Computed values

HSE06+D3 predicts that LaPtI (P-3m1) (+2.25% biaxial strain in the (0001) plane) has a theoretical Eg (direct) of 1.475 eV, a strain energy per atom of 7.627 meV atom⁻¹ and an average in-plane normal stress (+ tensile, − compressive) of 1.553 GPa.